Compound; Space group; Case; Theory; Remark; Result
rucklidgeite (PbBi2Te4); -; (0001) surface plane, outermost layer Te, subsurface Bi, from the bulk band edges; HSE; -; EA 4.30 eV
triclinic La2Si2O7; No. 1; lanthanum self-interstitial (La_i); r2SCAN with HSE06 band edges; -; "(3+/2+) thermodynamic transition level above the valence band edge 4.48 eV; (3+/2+) thermodynamic transition level below the conduction band edge 1.68 eV"
La3Ga2Sn3; Cmcm; (111) surface, ending in GaSn over LaSn; r²SCAN; -; "Δz of surface Sn (positive away from the slab center) -0.16 Å; Δz of surface Ga (positive away from the slab center) -0.11 Å"
LiNbO3-type LiTaO3; -; tungsten incorporated on the tantalum sublattice (W_Ta); HSE; -; photoluminescence linewidth at 300 K for recombination of a valence-band hole with the defect in charge state 0 0.76 eV
tetragonal cesium silver telluride CsAg5Te3; No. 136; iodine incorporated on the tellurium sublattice (I_Te), crystallographic site 4f, (x, y, z) = (0.4, 0.4, 0); r2SCAN+rVV10 with HSE06 band edges; -; "(+/0) thermodynamic transition level above the valence band edge 0.51 eV; (+/0) thermodynamic transition level below the conduction band edge 0.01 eV"
orthorhombic Ag3PSe4; No. 31; arsenic incorporated on the selenium sublattice (As_Se), 4b position, fractional coordinates 0.23, 0.64, 0.5; HSE; -; "(0/-) thermodynamic transition level above the valence band edge 0.81 eV; (0/-) thermodynamic transition level below the conduction band edge 0.59 eV"
MgCrF6; R-3; (01-12) surface, ending in F over 2 F, from the bulk band edges; HSE; -; IP 10.58 eV
triclinic K2Ni(H2P2O7)2·2H2O; No. 2; (1 0 0) surface plane, outermost layer H (out of HO), subsurface O (out of HO) and K; r2SCAN+U; -; surface energy γ 0.20 J/m^2
cation-ordered wurtzite Zn3WN4; -; (1 1 0) surface plane, outermost layer Zn, subsurface N and Zn, from the bulk band edges; HSE; -; EA 2.26 eV
4H-SiC; No. 186; nitrogen interstitial defect paired with sulfur incorporated on the carbon sublattice (N_i–S_C); r²SCAN; -; (+/-) thermodynamic transition level above the valence band edge 2.38 eV
cubic zinc beryllium telluride ZnBe3Te4; No. 215; vacancy on the tellurium sublattice (V_Te); r2SCAN with HSE06 band edges; further charges may be stable; emission FWHM at 300 K for electron capture in charge state +2 0.36 eV
orthorhombic ScSbTe3; No. 62; (1 0 2) surface plane, outermost layer Te, subsurface Sc, from the bulk band edges; HSE; -; IP 5.21 eV
monoclinic cobalt nickel arsenide CoNiAs6; No. 12; -; r²SCAN; -; volume 17.7 Å3/atom
monoclinic gadolinium zinc oxide Gd2ZnO4; No. 12; (3 1 1) surface plane, outermost layer half a plane of Gd2ZnO, subsurface half a plane of O, half a plane of O, half a plane of Gd2ZnO and Gd2ZnO; r²SCAN; -; mean of the two principal surface stresses (tension positive) 0.9 N/m
Ta3PdCu; I4mm; (101) surface, ending in Pd over Ta; r²SCAN; -; electron work function 4.47 eV
trigonal Ge3Te2Se; No. 156; (10-10) surface plane, outermost layer GeSe, subsurface GeTe, from the bulk band edges; r2SCAN+rVV10; -; EA 4.20 eV